Calculated properties

PET-OMat-S (machine-learned potential) run on Ba2As (barium arsenide) (space group Fm-3m, cubic) finished: energy of formation = -0.87 eV/atom
r2SCAN run on magnesium aluminum oxide (space group R3m, rhombohedral) finished: energy of formation = -3.21 eV/atom; vs experimental value: MgAl2O4 (spinel, Fd-3m): formation enthalpy -2300.3 kJ/mol (298 K, internally consistent dataset, optimised value)
HSE06+D3(BJ) run on Sn3SSe5 (space group P3m1) finished: energy of formation = -0.47 eV/atom
HSE06 run on CaYSb (calcium yttrium antimonide) (space group P4/nmm, tetragonal) (remark: doubtful: it includes the strain energy of another functional's geometry) finished: energy of formation = -0.95 eV/atom